Simulation summary

Within rev-vdW-DF2, COOH adsorbed on Si-terminated PtSi(011) (axes b < a < c) (remark: this method missed its lab check) is found to have a ΔEf (vs. H2O(g), CH4(g), H2(g)) of 1.40 eV.
Al(Me-amd)(CH3) adsorbed on Cu(111) (Me-amd: N,N'-dimethylacetamidinate) was studied in rev-vdW-DF2 (remark: this method missed its lab check), where its formation energy referenced to solid Al and gas-phase CH4, NH3 and H2 equals 2.73 eV.
the adsorbed SiClN(C(CH3)(NCH(CH3)2))(CH(CH3)2) species on NiSi2(111) terminated at its Si layer was studied in optB88-vdW//rev-vdW-DF2 (remark: the same calculation in rev-vdW-DF2 missed its lab check), where its ΔE_form against gas-phase CH4, NH3, SiH4, HCl and H2 equals 4.25 eV.
Within RPBE//rev-vdW-DF2, the CH3CHCHC adsorbate on the Ni/Si-terminated NiSi(111) facet (remark: the same calculation in rev-vdW-DF2 missed its lab check) is found to have an energy of formation from CH4(g) and H2(g) of 4.88 eV.
Within optB88-vdW//rev-vdW-DF2, MoCl on the (110) surface of molybdenum precovered with 5.3 carbon atoms per nm² (1.12 nm² cell) (remark: the same calculation in rev-vdW-DF2 missed its lab check on clean surfaces; the surface itself rearranges; the layer rearranges into a higher form than its reference, and a lower one may exist; the layer has a lower arrangement that the search missed) is found to have a formation energy with Mo(s), HCl(g) and H2(g) as reference states of -2.05 eV and a shift in adsorption energy vs. the clean surface (positive if weaker) of -1.19 eV.
an O2_i molecule in a-In-Ga-Zn-O at an In:Ga:Zn atomic ratio of 1:4:1 (at a site beside a void where it rests at charge 0 as a triplet O2 molecule, with O bonded to no metal, and O bonded to no metal, Fermi level at the conduction band minimum, against O2 gas) was studied in DD-PBE0 (remark: a learned potential made the glass; not checked against measurements, and a related check on crystals missed; without dispersion; one site in one model), where its formation energy in charge state 0 equals 0.88 eV, its formation energy in charge state -1 equals -0.57 eV and its formation energy in charge state -2 equals -1.69 eV.
an N vacancy near the interface of Si3N4 on Si(001) (0.5 Å into the Si from interface 2, at a site bonded to 3 Si, Fermi level at the VBM of Si, against N2 molecules) was studied in HISS (remark: one site in one model; probably a metastable form; not checked against measurements), where its defect formation energy in charge state 0 equals 4.26 eV.
interstitial H near the interface of SiO2 on Si0.5Ge0.5(001) strained to Si (0.4 Å into the amorphous SiO2 from interface 1, bonded to 1 Si at charge +1, bonded to 1 Si at charge -1, Fermi level at the VBM of Si0.5Ge0.5, against H2 molecules) was studied in HSE06 hybrid DFT (remark: one site in one model; includes a wider rearrangement of the stack; not checked against measurements), where its defect formation energy in charge state -1 equals 1.09 eV.